Simulation summary

When CH2 adsorbed on Si-terminated PtSi(011) (axes b < a < c) precovered with 15.8 Si per nm² (1.58 nm² cell) is calculated with rev-vdW-DF2 (remark: this method missed its lab check on clean surfaces; an adsorbed state may be short-lived; the search may have missed a lower arrangement of the layer), the change in adsorption energy relative to the clean surface (positive = weaker binding) is -0.64 eV.
When BH3 on F/Ir(211) at an F precoverage of 12.8 atoms/nm² (lateral cell area: 1.09 nm²) is calculated with optB88-vdW//rev-vdW-DF2 (remark: the same calculation in rev-vdW-DF2 missed its lab check on clean surfaces; the layer rearranges into a higher form than its reference, and a lower one may exist; an adsorbed state may be short-lived), the change in adsorption energy relative to the clean surface (positive = weaker binding) is 0.49 eV.
When SiH3Cl adsorbed at 5.7 Cl nm⁻² precoverage on the Ni-terminated δ-Ni2Si(100) surface (axes b<a<c) (lateral cell area: 1.05 nm²) is calculated with optB88-vdW//rev-vdW-DF2 (remark: the same calculation in rev-vdW-DF2 missed its lab check on clean surfaces; the layer rearranges into a higher form than its reference, and a lower one may exist; it may split as it lands), the change in adsorption energy relative to the clean surface (positive = weaker binding) is 0.38 eV.
When Mo(CO)6 adsorbed on Mo(321) with a precoverage of 10.8 NH nm⁻² (lateral cell area: 1.67 nm²) is calculated with r²SCAN+rVV10//rev-vdW-DF2 (remark: the same calculation in rev-vdW-DF2 missed its lab check on clean surfaces; an adsorbed state may be short-lived; it binds differently on the clean surface), the change in adsorption energy relative to the clean surface (positive = weaker binding) is 5.41 eV.
We ran optB88-vdW//rev-vdW-DF2 on Ru(Me-amd)2(CO)2 adsorbed on Al-terminated RuAl(100) precovered with 14.9 Al per nm² (1.61 nm² cell, Me-amd: N,N'-dimethylacetamidinate) (remark: the same calculation in rev-vdW-DF2 missed its lab check on clean surfaces; the surface itself rearranges; the layer is metastable; it binds differently on the clean surface) and found that its change in adsorption energy relative to the clean surface (positive = weaker binding) is -0.10 eV.
When SiH2I adsorbed on Si-terminated NbSi2(10-12) precovered with 9.1 Cl per nm² (lateral cell area: 1.53 nm²) is calculated with r²SCAN+rVV10//rev-vdW-DF2 (remark: the same calculation in rev-vdW-DF2 missed its lab check on clean surfaces; the surface itself rearranges; the layer rearranges into a higher form than its reference, and a lower one may exist; a bond is so stretched that an adsorbate may be little more than its pieces; the layer has a lower arrangement that the search missed; the search may have missed a lower arrangement of the layer; may include a further rebuilding of the surface; the clean surface was searched harder than the layer), the change in adsorption energy relative to the clean surface (positive = weaker binding) is 1.19 eV.
When Al(CH3)2 adsorbed on Al-terminated θ-CuAl2(001) precovered with 2.2 Me-amd per nm² (1.83 nm² cell, Me-amd: N,N'-dimethylacetamidinate) is calculated with RPBE//rev-vdW-DF2 (remark: the same calculation in rev-vdW-DF2 missed its lab check on clean surfaces; the layer has a lower arrangement that the search missed; the clean surface's cell may differ in width), the change in adsorption energy relative to the clean surface (positive = weaker binding) is 0.25 eV.
We ran r²SCAN+rVV10//rev-vdW-DF2 on SiH4 adsorbed on the mixed nickel/silicon-terminated (111) face of NiSi already covered with 6.9 chlorine atoms per square nanometer (lateral cell area: 1.16 nm²) (remark: the same calculation in rev-vdW-DF2 missed its lab check on clean surfaces; it binds differently on the clean surface) and found that its change in adsorption energy relative to the clean surface (positive = weaker binding) is -0.07 eV.
When CH3C(C)NC_ad on the CoAl(110) facet terminated by both Al and Co in the presence of 14.3 preadsorbed aluminum atoms per nm² (lateral cell area: 0.91 nm²) is calculated with RPBE//rev-vdW-DF2 (remark: the same calculation in rev-vdW-DF2 missed its lab check on clean surfaces; the program warned about an electronic state), the change in adsorption energy relative to the clean surface (positive = weaker binding) is 0.82 eV.
When SiH2Cl2 adsorbed on Si-terminated Mo3Si(110) precovered with 17.0 O per nm² (lateral cell area: 1.35 nm²) is calculated with r²SCAN+rVV10//rev-vdW-DF2 (remark: the same calculation in rev-vdW-DF2 missed its lab check on clean surfaces; the surface itself rearranges; the layer rearranges into a lower form than its reference; it may split as it lands; an adsorbed state may be short-lived; the search may have missed a lower arrangement of the layer; may include a further rebuilding of the surface; it binds differently on the clean surface), the change in adsorption energy relative to the clean surface (positive = weaker binding) is 1.21 eV.
When CH2CHCH2 on Al/Ir-terminated IrAl(110) with 5.9 preadsorbed Al(CH3) per nm² (lateral cell area: 1.02 nm²) is calculated with rev-vdW-DF2 (remark: this method missed its lab check on clean surfaces; it binds differently on the clean surface), the change in adsorption energy relative to the clean surface (positive = weaker binding) is 2.29 eV.
When HI* on Ru(0001) at an EtCp precoverage of 1.9 nm⁻² (lateral cell area: 1.59 nm²) is calculated with r²SCAN+rVV10//rev-vdW-DF2 (remark: the same calculation in rev-vdW-DF2 missed its lab check on clean surfaces; an adsorbed state may be short-lived; the clean surface's cell may differ in width), the change in adsorption energy relative to the clean surface (positive = weaker binding) is 0.09 eV.
When SiHI2 adsorption on CoSi(100) terminated by both Co and Si, bearing 1.9 preadsorbed ethylcyclopentadienyl ligands per nm² (lateral cell area: 1.56 nm²) is calculated with r²SCAN+rVV10//rev-vdW-DF2 (remark: the same calculation in rev-vdW-DF2 missed its lab check on clean surfaces; the slab's lower magnetic state isn't used; the clean surface's cell may differ in width), the change in adsorption energy relative to the clean surface (positive = weaker binding) is 0.54 eV.
When MoOCl4 adsorbed on Si-terminated tetragonal MoSi2(112) precovered with 6.5 Cl per nm² (1.24 nm² cell) is calculated with RPBE//rev-vdW-DF2 (remark: the same calculation in rev-vdW-DF2 missed its lab check on clean surfaces; the surface itself rearranges; the layer rearranges into a higher form than its reference, and a lower one may exist; an adsorbed state may be short-lived; it may split as it lands; may include a further rebuilding of the surface; it binds differently on the clean surface), the change in adsorption energy relative to the clean surface (positive = weaker binding) is 1.83 eV.
When atomic N on Me-amd/Rh(111) (2.5 Me-amd per nm²) (1.57 nm² cell, Me-amd: N,N'-dimethylacetamidinate) is calculated with r²SCAN+rVV10//rev-vdW-DF2 (remark: the same calculation in rev-vdW-DF2 missed its lab check on clean surfaces; the slab's lower magnetic state isn't used; the clean surface's cell may differ in width), the change in adsorption energy relative to the clean surface (positive = weaker binding) is -0.01 eV.
We ran optB88-vdW//rev-vdW-DF2 on Ti(N(CH3)2)2Cl2 adsorbed on Si-terminated C54-TiSi2(111) precovered with 8.8 Si per nm² (lateral cell area: 1.36 nm²) (remark: the same calculation in rev-vdW-DF2 missed its lab check on clean surfaces; it binds differently on the clean surface) and found that its change in adsorption energy relative to the clean surface (positive = weaker binding) is 0.86 eV.